DFT results

At the DFT (r2SCAN) level, an O atom (bonded to 2 In and 1 Ga; 2.77 Å from the defect) (the higher in shift of 2 such) at an O vacancy (charge +2; the missing O was bonded to 2 In and 1 Ga; nearest metals Ga at 2.1 Å, In at 2.4 Å, In at 2.4 Å, In at 3.5 Å and Ga at 3.7 Å) in amorphous indium gallium zinc oxide with an atomic ratio of In:Ga:Zn = 3:2:1 (remark: not checked against measurements; a learned potential made the glass; without the cell's charged background, about 0.2 eV higher per unit of positive charge; with the core hole its sign may differ) shows a ΔEB(O 1s, initial state) with respect to the pristine-film O average of -0.04 eV and an initial-state ΔBE(O 1s) vs. the same atom without the defect of 0.28 eV.

At the DFT (r2SCAN) level, an O atom (bonded to 1 In and 3 Zn; 3.98 Å from the defect) at interstitial H (charge +1; as a hydroxyl; nearest metals Zn at 2.5 Å, Zn at 2.5 Å, In at 2.7 Å, In at 3.0 Å and In at 3.0 Å) in amorphous In-Zn oxide (In:Zn = 1:1) (remark: not checked against measurements; a learned potential made the glass; without the cell's charged background, about 0.2 eV higher per unit of positive charge; with the core hole its sign may differ) shows a ΔEB(O 1s, initial state) with respect to the pristine-film O average of -0.26 eV and an initial-state ΔBE(O 1s) vs. the same atom without the defect of 0.10 eV.

According to DFT (r2SCAN), an O atom (bonded to 3 Ga; 3.68 Å from the defect) at an O vacancy (charge +2; the missing O was bonded to 3 Ga; nearest metals Ga at 2.0 Å, Ga at 2.2 Å, Ga at 2.3 Å, Ga at 3.2 Å and In at 3.5 Å) in amorphous In-Ga-O with In:Ga = 1:1 (remark: not checked against measurements; a learned potential made the glass; without the cell's charged background, about 0.2 eV higher per unit of positive charge; with the core hole its sign may differ) has a ΔEB(O 1s, initial state) with respect to the pristine-film O average of -0.38 eV and an initial-state ΔBE(O 1s) vs. the same atom without the defect of -0.13 eV.

According to DFT (r2SCAN), an O atom (bonded to 3 Ga; 2.59 Å from the defect) at an O vacancy holding two H (charge 0; as two H on metals; the missing O was bonded to 2 Ga and 1 Zn; nearest metals Ga at 1.7 Å, Ga at 1.9 Å, Zn at 2.0 Å, Ga at 3.0 Å and Ga at 3.2 Å) in amorphous Ga-Zn-O with Ga:Zn = 5:1 (remark: not checked against measurements; a learned potential made the glass; with the core hole its sign may differ) has a ΔEB(O 1s, initial state) with respect to the pristine-film O average of 0.41 eV and an initial-state ΔBE(O 1s) vs. the same atom without the defect of -0.20 eV.

According to DFT (r2SCAN), an O atom (bonded to 1 In and 2 Ga; 3.18 Å from the defect) at interstitial H (charge +1; as a hydroxyl; nearest metals Ga at 2.5 Å, Ga at 2.6 Å, In at 2.8 Å, Ga at 2.8 Å and Ga at 2.8 Å) in amorphous In-Ga-O with In:Ga = 1:5 (remark: not checked against measurements; a learned potential made the glass; includes a lasting rearrangement of the glass; without the cell's charged background, about 0.2 eV higher per unit of positive charge; with the core hole its sign may differ) has a ΔEB(O 1s, initial state) with respect to the pristine-film O average of 0.34 eV and an initial-state ΔBE(O 1s) vs. the same atom without the defect of -0.03 eV.

At the DFT (r2SCAN) level, an O atom (bonded to 1 In and 2 Ga; 2.75 Å from the defect) at interstitial H (charge -1; as a hydroxyl; nearest metals Ga at 2.5 Å, Ga at 2.6 Å, In at 2.9 Å, In at 3.1 Å and Ga at 3.3 Å) in amorphous In-Ga-O with In:Ga = 1:2 (remark: not checked against measurements; a learned potential made the glass; it may ionize in a larger cell; metals trap two of the electrons, and in HSE06 such forms are almost never as stable as charge +1; without the cell's charged background, about 0.2 eV higher per unit of positive charge; with the core hole its sign may differ) shows a ΔEB(O 1s, initial state) with respect to the pristine-film O average of -0.52 eV and an initial-state ΔBE(O 1s) vs. the same atom without the defect of 0.13 eV.

According to DFT (r2SCAN), an O atom (bonded to 2 In and 2 Zn; to 2 In, 1 Ga and 1 Zn without the defect; 3.04 Å from the defect) at an O vacancy holding one H (charge +1; as H on metal; the missing O was bonded to 2 Ga and 1 Zn; nearest metals Ga at 1.7 Å, Zn at 2.1 Å, Ga at 2.8 Å, Zn at 2.9 Å and In at 3.4 Å) in amorphous In-Ga-Zn oxide (In:Ga:Zn = 2:1:2) (remark: not checked against measurements; a learned potential made the glass; includes a lasting rearrangement of the glass; without the cell's charged background, about 0.2 eV higher per unit of positive charge; with the core hole its sign may differ) has a ΔEB(O 1s, initial state) with respect to the pristine-film O average of -0.44 eV and an initial-state ΔBE(O 1s) vs. the same atom without the defect of -0.26 eV.

According to DFT (r2SCAN), an O atom (bonded to 4 Zn; 3.57 Å from the defect) at an O vacancy with one H 3.1 Å away (charge -1; as H on metal; the missing O was bonded to 1 In, 1 Ga and 2 Zn; the metals nearest to the vacant site are In at 1.7 Å, In at 2.1 Å, Zn at 2.2 Å, Ga at 2.7 Å and Zn at 3.2 Å) in amorphous indium gallium zinc oxide with an atomic ratio of In:Ga:Zn = 1:1:2 (remark: not checked against measurements; a learned potential made the glass; metals trap two of the electrons, and in HSE06 such forms are almost never as stable as charge +1; includes a lasting rearrangement of the glass; without the cell's charged background, about 0.2 eV higher per unit of positive charge; with the core hole its sign may differ) has a ΔEB(O 1s, initial state) with respect to the pristine-film O average of -0.26 eV and an initial-state ΔBE(O 1s) vs. the same atom without the defect of -0.13 eV.

According to DFT (r2SCAN), an O atom (bonded to 4 In; 3.89 Å from the defect) at an O vacancy (charge +2; the missing O was bonded to 3 In; nearest metals In at 2.2 Å, In at 2.5 Å, In at 3.1 Å, Ga at 3.5 Å and In at 3.5 Å) in amorphous indium gallium zinc oxide with an atomic ratio of In:Ga:Zn = 3:1:1 (remark: not checked against measurements; a learned potential made the glass; without the cell's charged background, about 0.2 eV higher per unit of positive charge; with the core hole its sign may differ) has a ΔEB(O 1s, initial state) with respect to the pristine-film O average of 0.18 eV and an initial-state ΔBE(O 1s) vs. the same atom without the defect of -0.11 eV.

At the DFT (r2SCAN) level, an O atom (neighbours Zn at 1.98 Å (which has 4 O), In at 2.11 Å (5 O), In at 2.16 Å (5 O), In at 2.22 Å (5 O)) in amorphous In-Zn-O with In:Zn = 2:1 (defect-free quenched configuration #4) (remark: not checked against measurements; a learned potential made the glass) shows a ΔEB(O 1s, initial state) with respect to the pristine-film O average of 0.52 eV.

At the DFT (r2SCAN) level, an O atom (bonded to 2 Ga and 1 Zn; 2.90 Å from the defect) at an O vacancy holding one H (charge +1; as H on metal; the missing O was bonded to 2 Ga and 1 Zn; nearest metals Zn at 1.9 Å, Ga at 2.0 Å, Ga at 3.1 Å, Zn at 3.3 Å and Zn at 3.5 Å) in amorphous Ga-Zn oxide (Ga:Zn = 1:1) (remark: not checked against measurements; a learned potential made the glass; without the cell's charged background, about 0.2 eV higher per unit of positive charge; with the core hole its sign may differ) shows a ΔEB(O 1s, initial state) with respect to the pristine-film O average of 0.22 eV and an initial-state ΔBE(O 1s) vs. the same atom without the defect of -0.08 eV.

According to DFT (r2SCAN), an O atom (bonded to 1 In, 1 Ga and 1 Zn; 2.73 Å from the defect) at an O vacancy holding two H (charge +2; as one H on metal and a hydroxyl; the missing O was bonded to 2 In and 2 Zn; nearest metals In at 2.1 Å, In at 2.1 Å, Zn at 2.2 Å, Zn at 2.5 Å and Ga at 3.4 Å) in a-InGaZnO₄ model prepared by cooling at 3 K/ps (remark: not checked against measurements; a learned potential made the glass; without the cell's charged background, about 0.2 eV higher per unit of positive charge; with the core hole its sign may differ) has a ΔEB(O 1s, initial state) with respect to the pristine-film O average of -0.15 eV and an initial-state ΔBE(O 1s) vs. the same atom without the defect of 0.14 eV.

At the DFT (r2SCAN) level, an O atom (bonded to 4 In; 3.86 Å from the defect) at two interstitial H from a split H2 (charge 0; as one H on metal and a hydroxyl; the metals nearest to either H are In at 1.8 Å, Zn at 2.3 Å, In at 2.6 Å, In at 2.8 Å and In at 3.2 Å) in amorphous In-Zn-O with In:Zn = 5:1 (remark: not checked against measurements; a learned potential made the glass; with the core hole its sign may differ) shows a ΔEB(O 1s, initial state) with respect to the pristine-film O average of -0.08 eV and an initial-state ΔBE(O 1s) vs. the same atom without the defect of 0.01 eV.

According to DFT (r2SCAN), an O atom (bonded to 2 Ga and 2 Zn; 3.27 Å from the defect) at an O vacancy holding one H (charge -1; as H on metal; the missing O was bonded to 1 Ga and 2 Zn; nearest metals Ga at 1.5 Å, Zn at 1.5 Å, Zn at 1.9 Å, Zn at 3.1 Å and Zn at 3.2 Å) in amorphous Ga-Zn-O with Ga:Zn = 1:5 (remark: not checked against measurements; a learned potential made the glass; it may ionize in a larger cell; metals trap two of the electrons, and in HSE06 such forms are almost never as stable as charge +1; without the cell's charged background, about 0.2 eV higher per unit of positive charge; with the core hole its sign may differ) has a ΔEB(O 1s, initial state) with respect to the pristine-film O average of 0.41 eV and an initial-state ΔBE(O 1s) vs. the same atom without the defect of -0.36 eV.

According to DFT (r2SCAN), an O atom (bonded to 2 Ga and 1 Zn; 3.93 Å from the defect) at interstitial H (charge -1; as H on metal; nearest metals Zn at 1.6 Å, Ga at 1.8 Å, Ga at 2.9 Å, Zn at 3.1 Å and Zn at 3.2 Å) in amorphous Ga-Zn-O with Ga:Zn = 2:1 (remark: not checked against measurements; a learned potential made the glass; usually not the lowest form at this charge; without the cell's charged background, about 0.2 eV higher per unit of positive charge; with the core hole its sign may differ) has a ΔEB(O 1s, initial state) with respect to the pristine-film O average of -0.16 eV and an initial-state ΔBE(O 1s) vs. the same atom without the defect of -0.17 eV.

According to DFT (r2SCAN), an O atom (bonded to 2 Ga and 1 Zn; 3.08 Å from the defect) at interstitial H (charge -1; as H on metal; nearest metals In at 1.7 Å, Zn at 2.7 Å, Zn at 2.9 Å, Ga at 3.3 Å and Ga at 3.8 Å) in amorphous indium gallium zinc oxide with an atomic ratio of In:Ga:Zn = 2:3:1 (remark: not checked against measurements; a learned potential made the glass; usually not the lowest form at this charge; includes a lasting rearrangement of the glass; without the cell's charged background, about 0.2 eV higher per unit of positive charge; with the core hole its sign may differ) has a ΔEB(O 1s, initial state) with respect to the pristine-film O average of 0.46 eV and an initial-state ΔBE(O 1s) vs. the same atom without the defect of -0.07 eV.

At the DFT (r2SCAN) level, an O atom (bonded to 1 In and 3 Zn; 3.32 Å from the defect) at an O vacancy (charge 0; the missing O was bonded to 1 In, 1 Ga and 2 Zn; nearest metals Zn at 1.6 Å, Zn at 1.6 Å, In at 2.0 Å, Ga at 2.3 Å and Zn at 3.3 Å) in amorphous In-Ga-Zn oxide (In:Ga:Zn = 2:1:3) (remark: not checked against measurements; a learned potential made the glass; with the core hole its sign may differ) shows a ΔEB(O 1s, initial state) with respect to the pristine-film O average of -0.48 eV and an initial-state ΔBE(O 1s) vs. the same atom without the defect of 0.12 eV.

At the DFT (r2SCAN) level, an O atom (bonded to 1 In and 2 Ga; 2.53 Å from the defect) at an O vacancy (charge +2; the missing O was bonded to 2 Ga and 1 Zn; nearest metals Ga at 1.6 Å, Ga at 2.4 Å, Zn at 2.7 Å, Ga at 3.0 Å and Ga at 3.5 Å) in amorphous indium gallium zinc oxide with an atomic ratio of In:Ga:Zn = 1:4:1 (remark: not checked against measurements; a learned potential made the glass; includes a lasting rearrangement of the glass; without the cell's charged background, about 0.2 eV higher per unit of positive charge; with the core hole its sign may differ) shows a ΔEB(O 1s, initial state) with respect to the pristine-film O average of 0.35 eV and an initial-state ΔBE(O 1s) vs. the same atom without the defect of 0.55 eV.

At the DFT (r2SCAN) level, an O atom (bonded to 1 Ga and 2 Zn; 2.92 Å from the defect) at an O vacancy holding two H (charge 0; as two H on metals; the missing O was bonded to 1 Ga and 3 Zn; nearest metals Zn at 2.0 Å, Ga at 2.2 Å, Zn at 2.3 Å, Zn at 2.3 Å and Ga at 3.3 Å) in amorphous Ga-Zn-O with Ga:Zn = 1:2 (remark: not checked against measurements; a learned potential made the glass; with the core hole its sign may differ) shows a ΔEB(O 1s, initial state) with respect to the pristine-film O average of -0.59 eV and an initial-state ΔBE(O 1s) vs. the same atom without the defect of -0.03 eV.

At the DFT (r2SCAN) level, an O atom (bonded to 1 In and 2 Zn; 3.68 Å from the defect) at an O vacancy holding one H (charge -1; as H on metal; the missing O was bonded to 2 In and 2 Zn; nearest metals Zn at 1.9 Å, In at 2.1 Å, In at 2.3 Å, Zn at 2.7 Å and Zn at 3.2 Å) in amorphous In-Zn-O with In:Zn = 1:2 (remark: not checked against measurements; a learned potential made the glass; it may ionize in a larger cell; metals trap two of the electrons, and in HSE06 such forms are almost never as stable as charge +1; without the cell's charged background, about 0.2 eV higher per unit of positive charge; with the core hole its sign may differ) shows a ΔEB(O 1s, initial state) with respect to the pristine-film O average of -0.35 eV and an initial-state ΔBE(O 1s) vs. the same atom without the defect of -0.04 eV.

At the DFT (r2SCAN) level, an O atom (bonded to 3 In and 1 Ga; 3.72 Å from the defect) at interstitial H (charge +1; as a hydroxyl; nearest metals In at 2.5 Å, In at 2.5 Å, In at 2.8 Å, In at 3.0 Å and In at 3.1 Å) in amorphous In-Ga oxide (In:Ga = 2:1) (remark: not checked against measurements; a learned potential made the glass; without the cell's charged background, about 0.2 eV higher per unit of positive charge; with the core hole its sign may differ) shows a ΔEB(O 1s, initial state) with respect to the pristine-film O average of 0.06 eV and an initial-state ΔBE(O 1s) vs. the same atom without the defect of 0.11 eV.

At the DFT (r2SCAN) level, an O atom (bonded to 2 Ga and 1 Zn; 2.41 Å from the defect) at interstitial H (charge -1; as H on metal; nearest metals Zn at 1.7 Å, Ga at 1.9 Å, Zn at 2.1 Å, Ga at 2.4 Å and Zn at 2.9 Å) in amorphous indium gallium zinc oxide with an atomic ratio of In:Ga:Zn = 1:3:6 (remark: not checked against measurements; a learned potential made the glass; usually not the lowest form at this charge; without the cell's charged background, about 0.2 eV higher per unit of positive charge; with the core hole its sign may differ) shows a ΔEB(O 1s, initial state) with respect to the pristine-film O average of 0.05 eV and an initial-state ΔBE(O 1s) vs. the same atom without the defect of -0.33 eV.

At the DFT (r2SCAN) level, an O atom (bonded to 3 In and 1 Zn; 2.77 Å from the defect) at an O vacancy holding one H (charge +1; as H on metal; the missing O was bonded to 2 In, 1 Ga and 1 Zn; nearest metals Ga at 1.6 Å, Zn at 2.1 Å, In at 2.4 Å, In at 2.5 Å and Ga at 3.2 Å) in amorphous indium gallium zinc oxide with an atomic ratio of In:Ga:Zn = 4:1:1 (remark: not checked against measurements; a learned potential made the glass; without the cell's charged background, about 0.2 eV higher per unit of positive charge; with the core hole its sign may differ) shows a ΔEB(O 1s, initial state) with respect to the pristine-film O average of -0.02 eV and an initial-state ΔBE(O 1s) vs. the same atom without the defect of 0.16 eV.

At the DFT (r2SCAN) level, an O atom (bonded to 4 In; 2.89 Å from the defect) at interstitial H (charge -1; as a hydroxyl; nearest metals Zn at 2.4 Å, Zn at 2.4 Å, In at 2.6 Å, In at 2.7 Å and Ga at 3.1 Å) in amorphous In-Ga-Zn oxide (In:Ga:Zn = 5:1:6) (remark: not checked against measurements; a learned potential made the glass; it may ionize in a larger cell; metals trap two of the electrons, and in HSE06 such forms are almost never as stable as charge +1; without the cell's charged background, about 0.2 eV higher per unit of positive charge; with the core hole its sign may differ) shows a ΔEB(O 1s, initial state) with respect to the pristine-film O average of 0.10 eV and an initial-state ΔBE(O 1s) vs. the same atom without the defect of -0.32 eV.

At the DFT (r2SCAN) level, an O atom (bonded to 2 In and 1 Zn; 2.55 Å from the defect) at an O vacancy with one H 2.4 Å away (charge -1; as H on metal; the missing O was bonded to 2 In, 1 Ga and 1 Zn; the metals nearest to the vacant site are In at 1.5 Å, In at 1.8 Å, Zn at 2.6 Å, Ga at 2.9 Å and Zn at 3.7 Å) in amorphous In-Ga-Zn oxide (In:Ga:Zn = 5:1:3) (remark: not checked against measurements; a learned potential made the glass; it may ionize in a larger cell; metals trap two of the electrons, and in HSE06 such forms are almost never as stable as charge +1; without the cell's charged background, about 0.2 eV higher per unit of positive charge; with the core hole its sign may differ) shows a ΔEB(O 1s, initial state) with respect to the pristine-film O average of -0.67 eV and an initial-state ΔBE(O 1s) vs. the same atom without the defect of 0.10 eV.

According to DFT (r2SCAN), an O atom (of a hydroxyl; neighbours Ga at 1.83 Å (which has 4 O), Zn at 1.92 Å (4 O); H at 0.981 Å; 0.98 Å from the defect) at interstitial H (charge +1; as a hydroxyl; nearest metals Ga at 2.4 Å, Zn at 2.6 Å, Ga at 2.7 Å, Ga at 2.9 Å and Zn at 3.0 Å) in amorphous indium gallium zinc oxide with an atomic ratio of In:Ga:Zn = 1:3:2 (remark: not checked against measurements; a learned potential made the glass; without the cell's charged background, about 0.2 eV higher per unit of positive charge; with the core hole its sign may differ) has a ΔEB(O 1s, initial state) with respect to the pristine-film O average of 0.96 eV and an initial-state ΔBE(O 1s) vs. the same atom without the defect of 1.11 eV.

At the DFT (r2SCAN) level, an O atom (bonded to 2 In and 2 Zn; 2.57 Å from the defect) at an O vacancy holding one H (charge -1; as H on metal; the missing O was bonded to 1 In and 3 Zn; nearest metals In at 1.7 Å, Zn at 1.9 Å, Zn at 2.0 Å, Zn at 2.2 Å and Zn at 3.1 Å) in amorphous In-Zn-O with In:Zn = 1:3 (remark: not checked against measurements; a learned potential made the glass; it may ionize in a larger cell; metals trap two of the electrons, and in HSE06 such forms are almost never as stable as charge +1; without the cell's charged background, about 0.2 eV higher per unit of positive charge; with the core hole its sign may differ) shows a ΔEB(O 1s, initial state) with respect to the pristine-film O average of 0.11 eV and an initial-state ΔBE(O 1s) vs. the same atom without the defect of -0.12 eV.